Computed values

Calculations on TaNbN2 [P-6] with LAK (remark: doubtful: it includes the strain energy of another functional's geometry) yield an E_form of -1.19 eV atom⁻¹.
With SCAN, we obtain for CdSc2S4 [No. 82] an E_form of -1.56 eV atom⁻¹.
With PBE, we obtain for Cu2NCl [No. 5] (remark: doubtful: it includes the strain energy of another functional's geometry) an E_form of 0.39 eV atom⁻¹.
With PBE, we obtain for PtCu5Al2 [No. 166] an E_form of -0.27 eV atom⁻¹.